Simulation summary

* monoclinic SbSeCl (C2/m, monoclinic), 2D form, number of layers: 2: mTASK valence band maximum below the vacuum level 6.09 eV
* cubic AlNiCuTi (F4̄3m, cubic): LDA DOS near E_F (about ±0.4 eV) 0.525 states/eV per atom
* tetragonal PdLaGeN (P4/nmm, tetragonal), (1 0 0) surface, 7.9 Å thick: HISS (remark: doubtful: it includes the strain energy of another functional's geometry) surface formation energy 1.04 J m⁻²
* Y2IrNi3 (R-3m), Au substituting for Ir, 1 in 4: MACE-MPA-0 (machine-learned potential) substitution energy E_sub 0.39 eV
* SbVS4 (C2/m), sheet, 2 layers: PBEsol+DMFT computed E_g 0.00 eV
* orthorhombic Zn₂MgSrF₈ (Cmmm, orthorhombic), (1 0 0) surface, 10.1 Å thick: rVV10 (remark: doubtful: it includes the strain energy of another functional's geometry) surface formation energy 0.73 J m⁻²
* tetragonal GeSe₂ (I4̄2d, tetragonal), neutral Ge vacancy, calculated in a cell of 30 atoms: HSE06 computed largest spacing between adjacent energy levels near the Fermi level 2.655 eV, computed gap between the highest occupied and lowest unoccupied levels 2.655 eV; vs experimental value: undoped GeSe2 (amorphous): optical gap = 2.2 eV (optical absorption)
* monoclinic MgSrBaSi₂O₇ (P2₁, monoclinic): PBEsol (remark: doubtful) hole effective mass (harmonic mean over directions) 4.801 mₑ
* orthorhombic NbTi₂P (Cmcm, orthorhombic): r2SCAN ρ_calc 5.859 g cm⁻³, mean nearest-neighbour distance 2.526 Å, lattice parameter a 3.435 Å, unit-cell parameter b 9.460 Å, unit-cell edge length c 7.661 Å, mean interatomic distance between niobium and its 15 nearest neighbouring atoms 3.008 Å
* monoclinic Mo₂Ta₆Hf (C2/m, monoclinic): PBEsol θ_D^el 278.8 K
* trigonal VNbTaN₃ (P3m1, trigonal), C-on-N substitution (next to 3 Nb and 3 Ta), 16.7% C-doped: PBEsol (remark: doubtful: two programs disagree under PBEsol) refractive index at 589 nm 4.475, absorption index k at 589 nm 2.096, absorption index k at 193 nm 2.501
* orthorhombic Ca₂H₃F (Pmc2₁, orthorhombic): PBEsol (remark: doubtful) hole effective mass (harmonic mean over directions) 2.378 mₑ
* monoclinic Zn₄Au₂Mg₃ (C2/m, monoclinic): r2SCAN lattice parameter a 12.80 Å, unit-cell parameter b 4.270 Å, unit-cell edge length c 6.153 Å
* EuIr2 (Fd-3m): WC magnetic moment 2.09 μB per atom
* trigonal ZrP₂O₆F₂ (P3̄m1, trigonal), 2D form, 1L nanosheet: rVV10 energy of cleavage 0.28 J m⁻²
* huanzalaite (WMgO₄), (0 0 1) surface, 9.9 Å thick: PBEsol EA 4.02 eV